Calculated properties

According to SCAN+rVV10, the (1 0 0) surface of tetragonal Hf3Si (space group I4/mmm) (film thickness 8.2 Å) (remark: doubtful: it includes the strain energy of another functional's geometry) has a surface energy σ of 1.99 J m-2.
According to r²SCAN, CuFeCoSn2 (space group Pmma) (remark: doubtful) has a formation energy per atom of 0.11 eV per atom.
According to PBEsol, La substituting for Y in YHfCo4 (space group F-43m) (1 in 4) (remark: doubtful: two programs disagree under PBEsol) has a substitutional energy of 0.96 eV.
At the PBEsol level, a substitutional indium impurity at the vanadium site in tetragonal Nb2VO6 (space group P42/mnm) (1 of 4 replaced) (remark: not the ground state) shows a DOS near E_F (about ±0.4 eV) of 0.419 states/eV per atom, a spin polarisation near the Fermi level of 24.60 %, a total spin magnetic moment of the cell of 7.737 μB and a maximum site-projected spin moment of 1.540 μB.